compound & system & functional & remark & result \\
\hline
near-interface O_C in SiO$_{2}$/4H-SiC (polar faces) & interface 2: SiO$_{2}$ on the (000-1) C-polar face of 4H-SiC, site 3.6 Å into the 4H-SiC, 4 Si neighbours & HSE & one site in one model; a metastable level; this method missed its lab check & E(+1/0) − E$_{V}$, with E$_{V}$ of amorphous SiO$_{2}$ 3.76 eV; CTL (+1/0) depth below the a-SiO$_{2}$ CBM 3.71 eV \\
Ta replacing Hf near the interface of an amorphous HfO$_{2}$ layer on amorphous SiO$_{2}$ & a-HfO$_{2}$ side, 0.1 Å from interface 2, site with 7 O nearest neighbors & HSE & one site in one model; the glass itself may hold the carrier; includes a wider rearrangement of the stack; not converged with the cell's size; this method missed its lab check & E(-3/-4) − E$_{V}$, with E$_{V}$ of amorphous SiO$_{2}$ 5.97 eV; CTL (-3/-4) depth below the a-SiO$_{2}$ CBM 1.50 eV \\
Si vacancy near the SiO$_{2}$/relaxed Si$_{0.5}$Ge$_{0.5}$(001) interface & 0.8 Å into the Si0.5Ge0.5 from interface 2, at a site bonded to 1 Ge + 2 O + 1 Si & HSE & one site in one model; the defect moves or rebonds away from this site; this method missed its lab check & E(-1/-2) − E$_{V}$, with E$_{V}$ of amorphous SiO$_{2}$ 4.89 eV; CTL (-1/-2) depth below the a-SiO$_{2}$ CBM 2.58 eV \\
Ga vacancy near the interface of SiO$_{2}$ on the polar faces of Al$_{0.25}$Ga$_{0.75}$N & 0.8 Å into the Al0.25Ga0.75N from interface 1, the metal face, (0001), of Al0.25Ga0.75N against SiO2, at a site bonded to 3 N + 1 O & HSE & one site in one model; a metastable level; includes a wider rearrangement of the stack; not converged with the cell's size; this method missed its lab check & E(-1/-2) − E$_{V}$, with E$_{V}$ of amorphous SiO$_{2}$ 3.17 eV; CTL (-1/-2) depth below the a-SiO$_{2}$ CBM 4.31 eV \\
extra O atom at an interstitial site near the amorphous Hf$_{0.5}$Zr$_{0.5}$O$_{2}$/amorphous SiO$_{2}$ interface & d = 5.8 Å from interface 2 into a-Hf$_{0.5}$Zr$_{0.5}$O$_{2}$, bonding: 2 O (q = +2), 1 Hf + 2 Zr (q = -2) & HSE & one site in one model; a metastable level; its depth differs with its charge; this method missed its lab check & E(0/-1) − E$_{V}$, with E$_{V}$ of amorphous SiO$_{2}$ 3.07 eV; CTL (0/-1) depth below the a-SiO$_{2}$ CBM 4.40 eV \\
N_O near the SiO$_{2}$/GaN polar-face interfaces & a-SiO$_{2}$/GaN(000-1) N-face, interface 2, 2.6 Å into the a-SiO$_{2}$, site bonded to 2 Si & HSE & one site in one model; this method missed its lab check & E(0/-1) − E$_{V}$, with E$_{V}$ of amorphous SiO$_{2}$ 3.18 eV; CTL (0/-1) depth below the a-SiO$_{2}$ CBM 4.29 eV \\